crystal  symmetry  method  result  experiment
ZnI2  P-3m1  hybrid DFT (HSE06)  calculated minimum direct band gap 3.34 eV; bandgap calculated with spin–orbit coupling (SOC) 2.59 eV  ZnI2 (I41/acd): band gap 4.75 eV
BiGaS3  Pm  hybrid DFT (HSE06)  calculated minimum direct band gap 2.91 eV; bandgap calculated with spin–orbit coupling (SOC) 1.97 eV  -
La6Bi8O21  C2/m  hybrid DFT (HSE06)  calculated minimum direct band gap 3.34 eV  -
PbCa4O5  I4/m  hybrid DFT (HSE06)  calculated minimum direct band gap 3.50 eV; bandgap calculated with spin–orbit coupling (SOC) 2.73 eV; density ρ 5.07 g/cm3; energy relative to competing phases 73 meV per atom  -